First-principles data

1. amorphous SiO2 with 4.1×10¹⁴ OH/cm², reaction O-H* + MoCl5 → O-MoCl4* + HCl at a full inhibitor layer of (dimethylamino)dimethyl(octyl)silane (bound by SiMe2(nOct)(NMe2) + H* → SiC10H23* + C2H7N; 2.8 per nm²), less one molecule per cell,, A = 1.45 nm², P = 10 Pa: transition-state theory on r²SCAN+rVV10 (remark: not checked against measurements; one patch of a glass that a learned potential made; the reference layer relaxed to a lower form; the slab has a lower form; with estimated vibrations) Arrhenius activation energy of the reaction from the adsorbed state at 400 °C 0.46 eV, base-10 logarithm of the Arrhenius A factor for reaction from the adsorbed precursor state in s⁻¹ at 400 °C 10.6, decadic logarithm of the rate coefficient in s⁻¹ for reaction out of the adsorbed state at 400 °C 7.2, log10 kr (reverse reaction, kr in s⁻¹) at 400 °C 9.9, lg of the reactive collision probability at the surface at 400 °C -5.5